- monoclinic HfO2 (P21/c), Sc on Hf's site next to Si on Hf's site, charge 0, spin 1/2, about C1 symmetry, nucleus: O with 1 Si at 1.73 Å and 1 Hf at 2.21 Å, with the most spin: r2SCAN on HSE06 geometries (remark: a lower, rearranged state exists; in a test radical the isotropic part was over 25% off the all-electron value) ¹⁷O isotropic hyperfine coupling constant -92.0 MHz, ¹⁷O anisotropic HFCC A_aniso (A∥ = A_iso + 2A_aniso) -81.2 MHz